Simulation summary

Within r2SCAN+rVV10, ordered Mg$_{0.75}$Cd$_{0.25}$Te (space group P$\bar{4}$m2) is found to have a volume of 33.7 Å³ per atom. Al$_2$Mg$_2$S$_5$ (space group P$\bar{3}$m1) was studied in r2SCAN+rVV10, where its lattice thermal conductivity along a at 300 K by the Boltzmann equation in r2SCAN equals 15.38 W/(m K), its lattice thermal conductivity along b at 300 K by the Boltzmann equation in r2SCAN equals 15.38 W/(m K), its lattice thermal conductivity along c at 300 K by the Boltzmann equation in r2SCAN equals 1.46 W/(m K), its free path beyond which half of the heat is carried at 300 K by the Boltzmann equation in r2SCAN equals 28.6 nm, its mean lattice thermal conductivity with one isotope of each element at 300 K by the Boltzmann equation in r2SCAN equals 10.88 W/(m K) and its share of the heat-carrying phonons' scattering that is by four-phonon collisions at 300 K by the Boltzmann equation in r2SCAN equals 6.3 %. Ga$_4$Mg$_7$Sr$_3$(20$\bar{1}$) (space group C2/m) was studied in DFT-r2SCAN, where its surface energy equals 0.75 J/m². Within DFT-r2SCAN, the (114) surface of TaW3 (space group Immm) is found to have a work function of 4.38 eV. Within DFT-HSE06, GaSc$_2$Te (space group Cmcm) (remark: without scattering by electrons; metallic, and in good metals electrons carry most of the heat; the lattice part leaves out scattering by electrons, so may be too high) is found to have a lattice thermal conductivity along a at 300 K by the Boltzmann equation in HSE06 of 9.12 W/(m K), a lattice thermal conductivity along b at 300 K by the Boltzmann equation in HSE06 of 2.97 W/(m K), a lattice thermal conductivity along c at 300 K by the Boltzmann equation in HSE06 of 9.82 W/(m K), a mean lattice thermal conductivity with one isotope of each element at 300 K by the Boltzmann equation in HSE06 of 7.46 W/(m K) and a lattice thermal conductivity in its best direction at 300 K by the Boltzmann equation in HSE06 of 9.82 W/(m K). BaI$_6$In$_2$ (space group R3) (wavelength: 400, thickness: 2000, diameter: 80, bias: 5, gap: HSE06, bands: semilocal) was studied in AMSET (on r2SCAN's bands), where its mobility of electrons in the photodiode equals 1.8 cm²/(V s) and its mobility of holes in the photodiode equals 0.9 cm²/(V s). Within r2SCAN+U+rVV10, Mo$_2$O$_6$V (space group P4$_2$/mnm) is found to have a net moment of 0.56 μB per atom. Within DFT-r2SCAN, Ba$_3$In(21$\bar{3}$1) (space group P6$_3$/m) is found to have a surface energy of 0.44 J/m².